Task: estimate the hybrid DFT (HSE06) result for an O vacancy with added NH near the interface of nitrided SiO2 on the polar faces of 4H-SiC (Si-face (0001) 4H-SiC/nitrided a-SiO2 interface 1, 0.9 Å on the SiO2 side) (remark: one site in one model; the passivant doesn't stay bonded at the defect; this method missed its lab check).
Answer: isotropic Si-29 hyperfine coupling of the atom with the most spin (charge state -1) -573.7 MHz